* monoclinic Ti2Nb3Mo2 in #12: r²SCAN volume 16.9 A^3/atom
* monoclinic KTl2SeF in #11: r²SCAN+rVV10 volume 27.5 A^3/atom